Simulation summary

compound, space group, case, theory, remark, result
ordered Ga0.25Al0.75P0.5Sb0.5, "P-4m2, #115", +2% uniaxial strain along [001], DFT (r2SCAN), without LO-TO splitting, highest optical phonon frequency at Γ 406 cm^-1
Cs2SiCl5Br, "I4mm, #107", -, PET-OMat-S+D3(BJ) (machine-learned potential), without LO-TO splitting, highest optical phonon frequency at Γ 393 cm^-1
ordered Ti2In0.5Al0.5C, "P-6m2, #187", -, PET-MAD-S 1.6 (machine-learned potential), -, lowest optical-branch frequency at the BZ center (negative for an imaginary mode) 87.05 cm^-1
GeSn2, "P3m1, #156", +1.5% uniaxial strain along [0001], DFT (PBEsol), -, cell volume per atom 31.1 Å³ per atom
InAl2N3, P-3m1, at 1.5 GPa, DFT (r2SCAN), -, volume change -0.616 %
TiMo3Se2Te6, "P3m1, #156", "+2% uniaxial strain along [1-100], other dimensions held", optB88-vdW, -, density of states N(E) averaged over approximately EF ± 0.4 eV 0.306 states/eV per atom
TiCrSi4C6, "Pmm2, #25", -, r2SCAN+SOC, -, density of states N(E) averaged over approximately EF ± 0.4 eV 0.128 states/eV per atom; largest atomic spin magnetic moment 2.077 μ_B; maximum absolute m_orb over all atomic sites 0.017 μ_B
Fr2Li3Br5, C2/m, -, r2SCAN+D3(BJ)-ATM, -, effective mass of electrons 0.35 m0
molybdenum dinitride, "P-6m2, #187", +2.25% biaxial strain in the (0001) plane, DFT (r2SCAN), -, cell volume per atom 9.8 Å³ per atom
Al5P3Se3, Pmm2, -, DFT (LDA), doubtful, effective mass of electrons 0.37 m0
ordered MgSe0.5Te0.5, "P3m1, #156", -, DFT (LDA), -, computed electronic band gap 1.71 eV
In2GaP2Sb, "I-4m2, #119", at 2 GPa, GW (G0W0@HSE06), -, computed Eg (direct) 1.113 eV